Computed values

When the (001) surface of ZrSi (Pnma) is calculated with DFT-r2SCAN, the work function is 3.7 eV. When a (011̄3)-oriented surface of KHf₂As₃ (potassium hafnium arsenide) (P3̄m1, trigonal) is calculated with r2SCAN+rVV10, the work function is 3.5 eV. When a (1 1 0)-oriented surface of ThPa₃C₄ (thorium protactinium carbide) (P4/mmm, tetragonal) is calculated with r2SCAN+rVV10, the work function is 2.2 eV. When a (101̄2)-oriented surface of Sc₂HfN₃ (scandium hafnium nitride) (P3̄m1, trigonal) is calculated with r2SCAN+rVV10, the work function is 2.1 eV. We ran DFT-PBEsol on a (011̄8)-oriented surface of intermetallic NiGaSn (R3̄m, rhombohedral) (NSP calculation) and found that its work function is 4.4 eV. We ran DFT-r2SCAN on the (102) surface of Y2BiO2 (I4/mmm) and found that its work function is 3.6 eV. When a (1 1 0)-oriented surface of WCo₆Ge (tungsten cobalt germanide) (Fm3̄m, cubic) is calculated with DFT-r2SCAN, the work function is 4.5 eV. When a (1 0 1)-oriented surface of LaIr₂Ge₂ (lanthanum iridium germanide) (P4/nmm, tetragonal) is calculated with DFT-r2SCAN, the work function is 3.3 eV.